B3LYP-D4/C-PCM run on joint attack of HF and H3O⁺ on Si(OH)3-OZr(OH)3 (a cluster representing zirconium silicate) that breaks the Si–O bond in water, 3 further explicit waters, etchant at 1 mol/L, its parts already together, associative path (remark: this method missed its lab check; the metal has fewer neighbors than in many solids, so may react far more easily than its film; the metal may hold too few waters; forms with a further bridge, which can be much lower, were left out) finished: Gibbs energy rise at 25 °C (between the two points that set ωB97M-V's barrier) = 65.5 kJ/mol
B3LYP-D4/C-PCM run on OH⁻-induced splitting of the Si–N bond of the water-solvated silicon nitride cluster Si(OH)2F-NHSiH3, 3 further explicit waters, etchant at 1 mol/L, associative path (remark: this method missed its lab check; ωB97M-V's Si-N barriers are far below those from measured etch rates) finished: Gibbs energy rise at 25 °C (between the two points that set ωB97M-V's barrier) = 61.7 kJ/mol